First-principles data

According to HSE, the Ta-La pair (TaZr–LaZr) in baddeleyite (ZrO2) (remark: the host may rearrange around La_Zr–Ta_Zr(+2); shallow levels aren't counted) has a highest stable charge of 2 e.
At the r²SCAN+U level, the SrCo2(PO4)2 (1-11) surface (P-1) (O termination above Co) shows an outer atoms move out from slab middle (O) of 0.01 Å.
At the r²SCAN+rVV10 with HSE06 band edges level, Li on Mg's site in CaAl2Si2-type BaMg2As2 (P-3m1) (in the growth that favours it most) (remark: further charges may be stable) shows a formation energy with Fermi level at valence band top (charge 0) of 0.92 eV and a formation energy with Fermi level at valence band top (charge -1) of 1.08 eV.
At the HSE level, the vacancy-F pair (VO–FO) in cubic Sc2O3 (Ia-3) shows a binding energy (positive if they attract) (Fermi level at the host's own trapped hole's level) of -0.43 eV, a binding energy (positive if they attract) (Fermi level at mid-gap) of -0.43 eV, a binding energy (positive if they attract) (Fermi level at the conduction band's bottom) of 0.00 eV and a binding energy (positive if they attract) (between neutral defects) of 0.23 eV.